formula  space group  method  remark  ΔEf [eV atom⁻¹]
InSiO  #166  GGA-PBEsol  -  -0.69
Ga4Al2PSb5  P3m1  HSE  doubtful: it includes the strain energy of another functional's geometry  -0.27
H2Zn2O3  #164  rev-vdW-DF2  -  -1.27
Ge3PbC4  Pm  MACE-MPA-0 (machine-learned potential)  -  0.75
LuV2  P6/mmm  GGA-PBEsol  -  0.43
MoCo3Pt4  #139  vdW-DF  doubtful: it includes the strain energy of another functional's geometry  -0.09
Sc2BiSbSe6  #8  rVV10  -  -0.97
PdNi6In3Sn2  P-3m1  r²SCAN  -  -0.11
MgCdO2  #123  HSE  doubtful: it includes the strain energy of another functional's geometry  -1.79
Sr2AgO2Cl  #166  HSE  doubtful: it includes the strain energy of another functional's geometry  -2.15
CH8N4O4Se  #2  PBEsol+D3(BJ)  doubtful: it includes the strain energy of another functional's geometry  -0.58
In3Ga2As3Sb2  #44  MACE-MPA-0 (machine-learned potential)  -  -0.20
HfSe  #194  GGA-PBEsol  -  -1.20
CdZn3O4  #115  r²SCAN  -  -1.52
Ta5C3P2  R-3m  r²SCAN+SOC  -  -0.80
HfV2In  #123  RPA@r²SCAN  not the ground state; doubtful  0.08
ScAuPb5  #123  HSE  -  -0.03
NaKSe  #67  WC  doubtful: it includes the strain energy of another functional's geometry  -0.90
CaLa2PbO6  #148  GGA-PBEsol  -  -2.66
Pb2Hg4SSe5  #156  PET-OMat-S (machine-learned potential)  -  -0.24
HfCuZn  #189  SevenNet-0 (machine-learned potential)  -  -0.22
ZnPb3O4  #38  r²SCAN  -  -1.07
TaCo6Ag5  #65  vdW-DF2  doubtful: it includes the strain energy of another functional's geometry  0.42
Tl2RhCl2Br4  #12  MACE-MPA-0 (machine-learned potential)  -  -0.80